## cubic lead hafnate in Pm-3m
RPBE results
electron band mass: 0.28 m_e

## orthorhombic ordered GaP<sub>0.25</sub>As<sub>0.75</sub> in Amm2, -3% biaxial strain parallel to (001)
PBEsol+SOC results
electron band mass: 0.07 m_e
expt.: GaP0.25As0.75 (alloy, F-43m): electron mass = 0.15 m_e (5.7e+18 carriers per cm³, 300 K, n-type, reflectivity and Faraday rotation)

## Pb2ZrTiO6 in I4mm, +1% uniaxial strain along [001]
PBE results
remark: doubtful
electron band mass: 0.95 m_e

## InAlO3 in Cm
SCAN results
electron band mass: 0.29 m_e

## monoclinic yttrium indium aluminum nitride YInAl<sub>2</sub>N<sub>4</sub> in Cm
PBE results
electron band mass: 0.20 m_e

## trigonal Zn<sub>2</sub>NBr in P3m1
vdW-DF-cx results
remark: doubtful: the gap is so narrow that the bands may be inverted
electron band mass: 0.06 m_e

## rhombohedral Rb<sub>2</sub>TeCl<sub>3</sub>I<sub>3</sub> in R3m
revPBE results
electron band mass: 0.47 m_e

## rhombohedral lutetium indium aluminum oxide LuIn<sub>2</sub>AlO<sub>6</sub> in R3
PBE results
electron band mass: 0.28 m_e

## rhombohedral tribarium tungstate (Ba<sub>3</sub>WO<sub>6</sub>) in R-3, +0.8% biaxial strain parallel to (0001)
r2SCAN results
electron band mass: 1.04 m_e

## rhombohedral ZnCdGeSiO<sub>6</sub> in R3, uniaxial [0001] strain of +1%
PBEsol results
electron band mass: 0.25 m_e

## triclinic Zn<sub>4</sub>SnGeSi<sub>2</sub>N<sub>8</sub> in P1, uniaxial [100] strain of -1%
PBE results
electron band mass: 0.22 m_e

## tetragonal ordered Ba<sub>0.5</sub>Ca<sub>0.5</sub>F<sub>2</sub> in P4/mmm, +3% biaxial strain parallel to (001)
PBE results
electron band mass: 0.59 m_e

## marcasite-type iron diselenide
AM05 results
remark: doubtful
electron band mass: 1.24 m_e

## monoclinic ordered Hf<sub>0.5</sub>Ti<sub>0.5</sub>O<sub>2</sub> in P2<sub>1</sub>/m, constrained to the HfZrO<sub>4</sub> lattice
PBE results
electron band mass: 1.19 m_e

## β-sodium disulfide in P6<sub>3</sub>/mmc, +3% biaxial strain parallel to (0001)
PBEsol results
electron band mass: 0.62 m_e

## rhombohedral nickel chloride (NiCl<sub>2</sub>) in R-3m, constrained to the NiBr<sub>2</sub> lattice
rev-vdW-DF2 results
electron band mass: 1.51 m_e